Computed values

Sb at the Ge position in Ba4GeP in Fddd, #70 (substitution level 1/4) was studied in PBEsol, where its substitution energy E_sub equals -1.16 eV. Within vdW-DF-C09, In substituting for Ga in La5Ga2 in C2/c (1 in 8) (remark: doubtful: it includes the strain energy of another functional's geometry) is found to have a substitution energy E_sub of 0.27 eV. Se substituting for N (next to 1 P) in Zn2PN3 in Cmc21 (1 in 18) was studied in r2SCAN+D3(BJ), where its substitution energy E_sub equals 4.13 eV. Within r2SCAN, Ta at the Ni position in BaNiO3 (barium nickelate) in P6_3mc, #186 (substitution level 1/6) (remark: doubtful: it includes the strain energy of another functional's geometry) is found to have a substitution energy E_sub of -6.37 eV. Within vdW-DF, Bi at the Sb position in Ni3Sb in Pm-3n, #223 (substitution level 1/8) (remark: doubtful: it includes the strain energy of another functional's geometry) is found to have a substitution energy E_sub of 0.96 eV. Within MS1, K at the Ti position in γ-CuTi-type TiAg (substitution level 1/16) (remark: doubtful: it includes the strain energy of another functional's geometry) is found to have a substitution energy E_sub of 5.19 eV. Te at the Sb position (site 1 of 2) in ordered In0.75Ga0.25Sb in C2, #5 (substitution level 1/12) was studied in r2SCAN (remark: doubtful: the cells may differ in a second way, such as a distortion that only some of them made, so their differences needn't come from the stated change), where its substitution energy E_sub equals -0.39 eV. Within r2SCAN, Co at the Al position in tetragonal Pt3Al in P4/mbm, #127 (substitution level 1/8) is found to have a substitution energy E_sub of 2.78 eV. Within r2SCAN, Au at the Zn position in ilmenite-type zinc metagermanate in R-3, #148 (substitution level 1/8) (remark: doubtful: two programs disagree under PBEsol) is found to have a substitution energy E_sub of 5.55 eV. Pb at the Sc position (5-fold site) in Sc2Zn2O5 in R3m, #160 (substitution level 1/8) was studied in HSE06, where its substitution energy E_sub equals 9.08 eV. Mg at the Sc position (12-fold site) in Sc5Pd4Si6 in C2/m, #12 (substitution level 1/10) was studied in HSE06, where its substitution energy E_sub equals 1.87 eV. Li at the Ni position in ZrNiAuAl in P-6m2, #187 (substitution level 1/8) was studied in PBEsol, where its substitution energy E_sub equals 0.94 eV. Within PBEsol, Li substituting for Cu in KH3Cu2S2O10 in C2/m (1 in 4) (remark: doubtful) is found to have a substitution energy E_sub of -2.82 eV. Nb at the Hf position in Cs2Ag2HfSe4 in C222, #21 (substitution level 1/4) was studied in PBEsol, where its substitution energy E_sub equals 2.40 eV. Within PBEsol, Zn at the In position in Rh2PtIn in P4/mmm, #123 (substitution level 1/8) is found to have a substitution energy E_sub of 0.29 eV. Co substituting for Sn in rock-salt SnSe in Fm-3m (1 in 16) was studied in PBEsol, where its substitution energy E_sub equals 2.01 eV. O at the S position (site 2 of 3) in LaS2 (lanthanum disulfide) in Pnma, #62 (substitution level 1/32) was studied in PBEsol, where its substitution energy E_sub equals -0.80 eV. Li at the Ga position in Y2CuGa in P4/mmm, #123 (substitution level 1/8) was studied in HSE06 (remark: doubtful: it includes the strain energy of another functional's geometry), where its substitution energy E_sub equals 1.26 eV. Within HSE06, Cu at the Ni position in HfNiP in P-6m2, #187 (substitution level 1/12) is found to have a substitution energy E_sub of 1.13 eV. Fe substituting for Co in Co4PdSe8 in I-4m2 (1 in 8) was studied in PBEsol, where its substitution energy E_sub equals 0.18 eV. Within N12, Pb at the vanadium position in V3Ni in Pm-3n, #223 (substitution level 1/24) (remark: doubtful: it includes the strain energy of another functional's geometry) is found to have a substitution energy E_sub of 1.59 eV. Te at the In position in In2Si2O7 (indium disilicate) in C2/m, #12 (substitution level 1/10) was studied in r2SCAN (remark: doubtful: a missing or small moment may come from starting with too little spin, or none), where its substitution energy E_sub equals 4.83 eV. Within r2SCAN, Zr at the La position (next to 4 Cu, 10 Ge and 1 Pt) in La2PtCuGe4 in C2, #5 (substitution level 1/8) is found to have a substitution energy E_sub of 2.38 eV. Within PBEsol, Sb at the Se position (2-fold site) in Ag2TeSe4 in Pbam, #55 (substitution level 1/16) is found to have a substitution energy E_sub of -0.27 eV.